Computed values

crystal; case; theory; remark; result
pristine C54-TiSi2(001); "reaction Hf(NMe2)4 → Hf(NMe2)3* + NMe2* (Hf(NMe2)4 = tetrakis(dimethylamido)hafnium) at a full inhibitor layer of 3-hexyne (bound by hexyne → C6H9* + H*; 2.6 per nm²), simulation cell cross-section 1.57 nm²"; r²SCAN+rVV10; the slab has a lower form; "transition-state Bader charge of the reacting Ti atom 1.48 e; transition-state Bader charge of the reacting Hf atom 2.33 e; transition-state Bader charge of the reacting N atom -1.18 e"
hydroxylated anatase TiO2(001), with 4.7 terminal OH per nm²; reaction OH* + CF3COOH → O2CCF3* + H2O (surface group's replacement), 1.28 nm² cell; r²SCAN+rVV10; the saddle covers only a later part of the step; "transition-state Bader charge of the reacting Ti atom 2.31 e; transition-state Bader charge of the reacting H atom 0.64 e"
bare (100) face of TiN; "reaction APTES → C9H22NO3Si* + H* (by N-H scission, with the H going to the surface's N; APTES = (3-aminopropyl)triethoxysilane), simulation cell cross-section 1.16 nm²"; r²SCAN+rVV10; crowded by its periodic images; "transition-state Bader charge of the reacting Ti atom 1.93 e; transition-state Bader charge of the reacting H atom 0.46 e"
TiC (100) surface, no adsorbates; etch step HF(g) → F (on 1 Ti) + H (on 1 C) (HF breaking its H-F bond), 1.21 nm^2 surface supercell; r²SCAN+rVV10; -; "transition-state Bader charge of the reacting Ti atom 1.85 e; transition-state Bader charge of the reacting C atom -1.77 e; transition-state Bader charge of the reacting F atom -0.75 e; transition-state Bader charge of the reacting H atom 0.54 e"
SrTiO3(001) (tetragonal phase, TiO2 termination, no adsorbates); etch step NF3(g) → F (on 1 Ti) + NF2 (on 1 Ti), where the NF2 is held only through its F, with no bond from its N to the surface (NF3 breaking its N-F bond), 1.21 nm^2 surface supercell; r²SCAN+rVV10; -; "transition-state Bader charge of the reacting Ti atom 2.34 e; transition-state Bader charge of the reacting O atom -1.23 e; transition-state Bader charge of the reacting N atom 0.83 e; transition-state Bader charge of the reacting F atom -0.48 e"
Co(0001) (clean surface); reaction Ti(NMe2)4 → Ti(NMe2)3* + NMe2* (Ti(NMe2)4 = tetrakis(dimethylamido)titanium), simulation cell cross-section 0.84 nm²; r²SCAN+rVV10; "crowded by its periodic images; the saddle may be that of another motion"; "transition-state Bader charge of the reacting Ti atom 1.89 e; transition-state Bader charge of the reacting N atom -1.09 e"